| Crystal | Symmetry | Case | Method | Calculated band gap [eV] |
|---|---|---|---|---|
| BaCaHf2O6 | Pmm2 | - | r2SCAN meta-GGA | 4.19 |
| Mo3Si5C8 | P3m1 | (10-10) in-plane biaxial strain of +2%, no out-of-plane cell relaxation | optB86b-vdW | 0.00 |